Calculated properties

r2SCAN ΔSCF on r2SCAN+rVV10 geometries predicts that a surface Ru atom (bonded to H and 9 Ru, and to C of the adsorbate; level with the adsorbate-free surface's top heavy atom; one of 2 alike) beside intact adsorbed Hf(MeCp)2Me(OMe) on clean Ru(0001) surface (θ = 0.63 nm⁻²) (remark: its lab check passed, but had no case like this; partly dissociated, with a bond stretched by over 18%; at best metastable, as a reacted form is lower) has a BE(Ru 3d5/2) relative to the Fermi edge with single-line experimental calibration of 279.68 eV, a ruthenium 3d5/2 core-electron binding energy shift (ΔCEBE) from the same level in the substrate of -0.31 eV, an initial-state contribution to the substrate-referenced ruthenium 3d5/2 binding-energy shift of -0.27 eV and a Ru 3d5/2 core-level shift from the substrate line (final-state part only) of -0.04 eV.